First-principles data

V_O near the orthorhombic HfO2(100)/amorphous SiO2 interface, 3.0 Å inside o-HfO2 from interface #1, site with 4 Hf neighbours | HSE06 (remark: one site in one model; this method missed its lab check) | vertical charge transition level (+1 → 0, at the charge-+1 geometry) above the valence band edge of orthorhombic HfO2 5.27 eV | Franck-Condon shift in the final state of the +1 → 0 charge transition 1.12 eV | vertical charge transition level (0 → +1, at the charge-0 geometry) above the valence band edge of orthorhombic HfO2 2.95 eV | Franck-Condon shift in the final state of the 0 → +1 charge transition 1.20 eV | mass-weighted structural difference between the equilibrium geometries in charge states +1 and 0 4.1 amu^½ Å